Within G0W0@HSE06, K3Ta2AsSe11 [Cc] (using the r2SCAN-rVV10 relaxed structure) is found to have a calculated band gap of 2.58 eV.